DFT results

With r2SCAN+rVV10//rev-vdW-DF2, we obtain for the reaction SiH<sub>4</sub>* + F* -> SiH<sub>3</sub>* + HF* on silicon-terminated ZrSi<sub>2</sub>(021) (axis order c < a < b) (remark: not checked against measurements) a reaction energy (each species adsorbed separately) of 0.23 eV.